We ran Boltzmann equation in PET-MAD, on a structure that the potential relaxed and DFT didn't on Cs3BaGaTe4 (P-43n) (temperature: 300) and found that its share of the lattice thermal conductivity that is tunnelling between modes at 300 K by the Boltzmann equation in a learned potential is 38.08 %, its share of the heat-carrying phonons' scattering that is by four-phonon collisions at 300 K by the Boltzmann equation in a learned potential is 6.4 %, its free path beyond which half of the heat is carried at 300 K by the Boltzmann equation in a learned potential is 22.5 nm, its lattice thermal conductivity along a at 300 K by the Boltzmann equation in a learned potential is 0.47 W/(m K), its lattice thermal conductivity along b at 300 K by the Boltzmann equation in a learned potential is 0.47 W/(m K) and its lattice thermal conductivity along c at 300 K by the Boltzmann equation in a learned potential is 0.47 W/(m K).
When Ca4YIr (I4/m) is calculated with r²SCAN, the ratio of the second-greatest to the greatest of the three principal plasma energies is 0.90, the share of sunlight that a flat surface absorbs is 40 %, the transmittance of daylight through a film 10 nm thick is 51 %, the plasmonic quality −ε1/ε2 at 633 nm is 0.84, the reflectance at 633 nm is 64 % and the contrast of the reflectance between polarisations at 633 nm is 13 points.
We ran r²SCAN on LaCeAl2O6 (R32) and found that its volume is 11 Å³ per atom.
We ran r²SCAN on Zr4N3 (P4/mmm) and found that its formation energy is -1.7 eV per atom.